First-principles data

Rb2KOCl (100) surface in Cmcm, No. 63, slab thickness = 4.1 Å
functional: r²SCAN+D4
electron affinity χ: 0.7 eV

YInGaN3, thin (100)-oriented layer, roughly 11 angstroms thick, using the ordered phase's crystallographic axes
functional: AM05
electron affinity χ: 4.2 eV

Sr2ZnNBi in P21/m, (010) surface, 4.2 Å film
functional: HSE06
electron affinity χ: 1.8 eV

HgZnSe2 in I-42d, (110) surface, 10.4 Å film
functional: LDA
electron affinity χ: 4.9 eV

Hf3Zr2S5Se5 in Cm, No. 8, two-dimensional (2D) nanosheet, 1 monolayer
functional: LDA
electron affinity χ: 5.3 eV

GaAlBAs3 (100) surface in Imm2, No. 44, slab thickness = 11.3 Å
functional: HSE03
electron affinity χ: 4.6 eV

KLaSSe in R3m, (11-20) surface, 10.8 Å film
functional: HSE06
electron affinity χ: 2.0 eV

SiO2, (10-11) film, about 14 Å thick, with Se for the outermost O
functional: r2SCAN
electron affinity χ: 4.6 eV